Compound	Symmetry	System	Theory	Remark	Result
orthorhombic Al6PAs5	C222, no. 21	-	DFT (PBEsol)	-	longitudinal speed of sound in a polycrystal 6.058 km/s; transverse speed of sound in a polycrystal 3.400 km/s; elastic Debye temperature 399.5 K
monoclinic VTaGe4	C2/m, no. 12	-	hybrid DFT (HSE06)	without LO-TO splitting	highest zone-center phonon frequency 263 cm-1
Re3Ga	Fm-3m	on the lattice of Mn3Ga	DFT (LDA)	-	density of states within about 0.2 eV of the Fermi level 0.695 states/eV per atom
TlCdFBr2	P21/m	-0.5% biaxial strain in the (001) plane	rVV10	-	energy relative to the unstrained cell 0.158 meV/atom; mean in-plane stress, positive in tension -0.190 GPa